At the PBE0@PBE level, hafnium oxide (Hf8O13) (space group R-3, no. 148) shows a theoretical Eg of 2.1 eV.